DFT results

Compound	Case	Theory	Remark	Change in specific resistance relative to the clean grain boundary [fΩ m²]	Areal resistance [fΩ m²]	1 − T̄ (T̄ = mean electron transmission probability) [%]	Specific Landauer conductance (per unit area) [×10¹⁵ S/m²]
oxygen-containing Σ = 7 (321)[-111] symmetrical tilt boundary in face-centred cubic Ir	on Ir sites, solute coverage 3.62 atoms/nm²	LAK + Landauer transport	the same calculation in r2SCAN missed its lab check on pure metals' clean boundaries; may not be converged	0.060	0.876	63.4	0.7232
Cl-doped Σ11(113)[1-10] symmetric tilt grain boundary in bcc W	interstitial site, solute coverage 1.0 atoms/nm²	PBEsol + Landauer transport	the same calculation in r2SCAN missed its lab check on pure metals' clean boundaries; may not be converged	0.12	1.36	56.2	0.4131
Ru at the Σ7 (321)[-111] symmetric tilt grain boundary in fcc Rh	substituting for Rh, 1.23 solute atoms per nm²	r2SCAN + Landauer transport	this method missed its lab check on pure metals' clean boundaries; may not be converged	0.014	0.517	54.4	1.053